DFT results

Compound  Space group  Case  Method  Result
MnAl5  #189  +1% isotropic strain within the (0001) plane  SCAN  energy relative to the unstrained structure 2.635 meV atom⁻¹; average in-plane normal stress (+ tensile, − compressive) 2.855 GPa
magnesium oxide (MgO)  #136  -1% strain applied along the [110] axis  BLYP+D3  energy relative to the unstrained structure 0.548 meV atom⁻¹; uniaxial stress (tension positive) -1.330 GPa
ordered In0.5Al0.5P0.25As0.75  #156  -1.2% isotropic strain within the (10-10) plane  DFT (PBEsol)  energy relative to the unstrained structure 2.895 meV atom⁻¹; average in-plane normal stress (+ tensile, − compressive) -1.578 GPa
ordered Mg0.5Zn0.5O  #156  +1.5% strain applied along the [0001] axis  vdW-DF-cx  energy relative to the unstrained structure 0.839 meV atom⁻¹; uniaxial stress (tension positive) 1.626 GPa
titanite-type CaGe2O5  #15  +2% (001) biaxial strain, out-of-plane dimension fixed  rigid-ion Morse (force field)  energy relative to the unstrained structure 8.996 meV atom⁻¹; average in-plane normal stress (+ tensile, − compressive) 5.788 GPa
PbSc2RuO6  #146  +2% (0001) biaxial strain, out-of-plane dimension fixed  SevenNet-l3i5 (machine-learned potential)  energy relative to the unstrained structure 10.65 meV atom⁻¹; average in-plane normal stress (+ tensile, − compressive) 6.314 GPa
Al2InP3  #182  -3.6% isotropic strain within the (10-10) plane  GFN1-xTB (tight binding)  energy relative to the unstrained structure 14.48 meV atom⁻¹; average in-plane normal stress (+ tensile, − compressive) -3.392 GPa
SrZnO2  R-3m  -1% biaxial strain in the (10-10) plane  DFT (PBEsol)  energy relative to the unstrained structure 1.630 meV atom⁻¹; average in-plane normal stress (+ tensile, − compressive) -1.420 GPa